Computed values

With DLPNO-CCSD(T)/CBS//B3LYP-D4 plus ωB97M-V/SMD solvation with no outer waters, we obtain for the reaction of [NbOF₄(H₂O)]⁻ with HF in water to give [NbF₅(OH)]⁻ and H₂O (remark: not checked against measurements, and ωB97M-V/SMD's mean absolute error on binding constants is 8.1 log units) a log K value for the reaction at 25 °C of -1.9.

With PBE0-D3(BJ)/SMD//B3LYP-D4 with no outer waters, we obtain for the aqueous conversion of [Zr(OH)₄(H₂O)₂] and C₂H₅NO₂ into [Zr(C₂H₄NO₂)(OH)₃(H₂O)] with elimination of 2 H₂O (ligand, in any protonation state: acetohydroxamate) (remark: not checked against measurements, and ωB97M-V/SMD's mean absolute error on binding constants is 8.1 log units) a log K value for the reaction at 25 °C of 10.0.

With ωB97M-V/C-PCM//B3LYP-D4 with no outer waters, we obtain for the complexation reaction [Sn(OH)₄(H₂O)₂] + C₂H₄O₂ ⇌ [Sn(C₂H₃O₂)(OH)₃(H₂O)₂] + H₂O in aqueous medium (ligand, in any protonation state: acetate) (remark: not checked against measurements, and ωB97M-V/SMD's mean absolute error on binding constants is 8.1 log units) a log K value for the reaction at 25 °C of 2.1.

With PBE0-D3(BJ)/SMD//B3LYP-D4 with no outer waters, we obtain for the exchange equilibrium [GeF₃(OH)₃]^2- + HF <=> [GeF₄(OH)₂]^2- + H₂O in aqueous medium (remark: not checked against measurements, and ωB97M-V/SMD's mean absolute error on binding constants is 8.1 log units) a log K value for the reaction at 25 °C of 9.7.

Calculations on the aqueous equilibrium [TaO(OH)4(H2O)]⁻ + C2H2O4 ⇌ [Ta(C2O4)(OH)4]⁻ + 2 H2O (ligand, in any protonation state: oxalate) with r²SCAN-D4/SMD//B3LYP-D4 with no outer waters (remark: not checked against measurements, and ωB97M-V/SMD's mean absolute error on binding constants is 8.1 log units) yield a log K value for the reaction at 25 °C of 18.6.

Calculations on the aqueous equilibrium [TeO(OH)5]⁻ + C6H8O7 ⇌ [Te(C6H5O7)(OH)4]⁻ + 2 H2O (ligand, in any protonation state: citrate) with ωB97M-V/SMD//B3LYP-D4 with no outer waters (remark: not checked against measurements, and ωB97M-V/SMD's mean absolute error on binding constants is 8.1 log units) yield a log K value for the reaction at 25 °C of 5.9 and a ΔrG° at 25 °C of -33.7 kJ mol⁻¹.

With ωB97M-V/SMD//B3LYP-D4 with 12 explicit outer waters, we obtain for the complexation reaction [WO₂(OH)₂(H₂O)₂] + H₄SiO₄ ⇌ [WO₂(H₃SiO₄)(OH)(H₂O)₂] + H₂O in aqueous medium (ligand, in any protonation state: silicate) (remark: not checked against measurements, and ωB97M-V/SMD's mean absolute error on binding constants is 1.8 log units) a log K value for the reaction at 25 °C of 0.7 and a ΔrG° at 25 °C of -4.0 kJ mol⁻¹.

With ωB97M-V/C-PCM//B3LYP-D4 with no outer waters, we obtain for the aqueous equilibrium [ReO3(OH)(H2O)] + HF ⇌ [ReO3F(H2O)2] (remark: not checked against measurements, and ωB97M-V/SMD's mean absolute error on binding constants is 8.1 log units) a log K value for the reaction at 25 °C of 3.1.

With LC-ωPBE-D3(BJ)/SMD//B3LYP-D4 with no outer waters, we obtain for the aqueous equilibrium [Ge(OH)5]⁻ + C6H6O2 ⇌ [Ge(C6H4O2)(OH)3]⁻ + 2 H2O (ligand, in any protonation state: catecholate) (remark: not checked against measurements, and ωB97M-V/SMD's mean absolute error on binding constants is 8.1 log units) a log K value for the reaction at 25 °C of 9.2.

With PBE0-D3(BJ)/SMD//B3LYP-D4 with no outer waters, we obtain for the complexation reaction [Ge(OH)₄] + C₂H₆O₂ ⇌ [Ge(C₂H₅O₂)(OH)₃] + H₂O in aqueous medium (ligand, in any protonation state: ethylene glycol) (remark: not checked against measurements, and ωB97M-V/SMD's mean absolute error on binding constants is 8.1 log units) a log K value for the reaction at 25 °C of -2.3.

Calculations on the exchange equilibrium [SiO₂(OH)₂]^2- + C₂H₅NO₂ <=> [SiO(C₂H₃NO₂)(OH)₂]^2- + H₂O in aqueous medium (ligand, in any protonation state: acetohydroxamate) with LC-ωPBE-D3(BJ)/SMD//B3LYP-D4 with no outer waters (remark: not checked against measurements, and ωB97M-V/SMD's mean absolute error on binding constants is 8.1 log units) yield a log K value for the reaction at 25 °C of 3.3.

Calculations on the aqueous equilibrium [TaO(OH)3(H2O)2] + HSO3⁻ + H⁺ ⇌ [Ta(SO3)(OH)3(H2O)] + 2 H2O (ligand, in any protonation state: sulfite) with ωB97M-V/C-PCM//B3LYP-D4 with no outer waters and a literature proton hydration energy (remark: not checked against measurements, and ωB97M-V/SMD's mean absolute error on binding constants is 8.1 log units) yield a log K value for the reaction at 25 °C of 10.1.

With ωB97M-V/SMD//B3LYP-D4 with 12 explicit outer waters plus a DLPNO-CCSD(T) correction found without them, we obtain for [VO(OH)₃](aq) + C₂H₄O₂ ⇌ [VO(C₂H₃O₂)(OH)₂(H₂O)](aq) (ligand, in any protonation state: acetate) (remark: not checked against measurements, and ωB97M-V/SMD's mean absolute error on binding constants is 1.8 log units; a large T1 diagnostic) a log K value for the reaction at 25 °C of 0.3.

Calculations on the aqueous complexation of [TiO(H₂O)₅]²⁺ by C₂H₈O₇P₂ yielding [Ti(C₂H₇O₇P₂)(OH)(H₂O)₃]²⁺ + 2 H₂O (ligand, in any protonation state: 1-hydroxyethane-1,1-diphosphonate) with PBE0-D3(BJ)/SMD//B3LYP-D4 with no outer waters (remark: not checked against measurements, and ωB97M-V/SMD's mean absolute error on binding constants is 8.1 log units) yield a log K value for the reaction at 25 °C of 5.7.

With LC-ωPBE-D3(BJ)/SMD//B3LYP-D4 with no outer waters, we obtain for the aqueous equilibrium [AsO2(OH)2]⁻ + C3H4O4 ⇌ [As(C3H2O4)(OH)4]⁻ (ligand, in any protonation state: malonate) (remark: not checked against measurements, and ωB97M-V/SMD's mean absolute error on binding constants is 8.1 log units) a log K value for the reaction at 25 °C of -3.1.

Calculations on the reaction of [Sb(OH)₄]⁻ with C₃H₄O₄ in water to give [Sb(C₃H₂O₄)(OH)₂(H₂O)]⁻ and H₂O (ligand, in any protonation state: malonate) with LC-ωPBE-D3(BJ)/SMD//B3LYP-D4 with no outer waters (remark: not checked against measurements, and ωB97M-V/SMD's mean absolute error on binding constants is 8.1 log units) yield a log K value for the reaction at 25 °C of 10.7.

With ωB97M-V/C-PCM//B3LYP-D4 with no outer waters, we obtain for the aqueous conversion of [As(OH)₃] and C₄H₆O₆ into [As(C₄H₄O₆)(OH)] with elimination of 2 H₂O (ligand, in any protonation state: L-tartrate) (remark: not checked against measurements, and ωB97M-V/SMD's mean absolute error on binding constants is 8.1 log units) a log K value for the reaction at 25 °C of 0.3.

With DLPNO-CCSD(T)/CBS//B3LYP-D4 plus ωB97M-V/SMD solvation with no outer waters and a literature proton hydration energy, we obtain for the aqueous equilibrium [TiCl(OH)(H2O)4]²⁺ + Cl⁻ + H⁺ ⇌ [TiCl2(H2O)4]²⁺ + H2O (remark: not checked against measurements, and ωB97M-V/SMD's mean absolute error on binding constants is 8.1 log units) a log K value for the reaction at 25 °C of -2.0.

With r²SCAN-D4/SMD//B3LYP-D4 with 12 explicit outer waters, we obtain for the aqueous equilibrium [SiO(C6H4O2)(OH)2]²⁻ + C6H6O2 ⇌ [Si(C6H4O2)2(OH)2]²⁻ + H2O (ligand, in any protonation state: catecholate) (remark: not checked against measurements, and ωB97M-V/SMD's mean absolute error on binding constants is 1.8 log units) a log K value for the reaction at 25 °C of 7.1.

With LC-ωPBE-D3(BJ)/SMD//B3LYP-D4 with no outer waters, we obtain for the aqueous equilibrium [SiO(OH)3]⁻ + C6H6O3 ⇌ [Si(C6H5O3)(OH)4]⁻ (ligand, in any protonation state: maltolate) (remark: not checked against measurements, and ωB97M-V/SMD's mean absolute error on binding constants is 8.1 log units) a log K value for the reaction at 25 °C of -2.4.

With PBE0-D3(BJ)/SMD//B3LYP-D4 with no outer waters, we obtain for the aqueous conversion of [WO₂(OH)₂(H₂O)₂] and C₆H₆O₂ into [WO(C₆H₄O₂)(OH)₂(H₂O)] with elimination of 2 H₂O (ligand, in any protonation state: catecholate) (remark: not checked against measurements, and ωB97M-V/SMD's mean absolute error on binding constants is 8.1 log units) a log K value for the reaction at 25 °C of 4.3.

With DLPNO-CCSD(T)/CBS//B3LYP-D4 plus ωB97M-V/SMD solvation with no outer waters, we obtain for the exchange equilibrium [SnF₄(OH)₂]^2- + HF <=> [SnF₅(OH)]^2- + H₂O in aqueous medium (remark: not checked against measurements, and ωB97M-V/SMD's mean absolute error on binding constants is 8.1 log units) a log K value for the reaction at 25 °C of 8.6.

Calculations on the reaction of [MoO₃(OH)]⁻ with C₂H₅NO₂ in water to give [MoO₃(C₂H₄NO₂)]⁻ and H₂O (ligand, in any protonation state: acetohydroxamate) with ωB97M-V/SMD//B3LYP-D4 with 12 explicit outer waters plus a DLPNO-CCSD(T) correction found without them (remark: not checked against measurements, and ωB97M-V/SMD's mean absolute error on binding constants is 1.8 log units) yield a log K value for the reaction at 25 °C of 5.8.

Calculations on the aqueous equilibrium [As(OH)3] + C2H2O4 ⇌ [As(C2O4)(OH)] + 2 H2O (ligand, in any protonation state: oxalate) with LC-ωPBE-D3(BJ)/SMD//B3LYP-D4 with no outer waters (remark: not checked against measurements, and ωB97M-V/SMD's mean absolute error on binding constants is 8.1 log units) yield a log K value for the reaction at 25 °C of 0.1.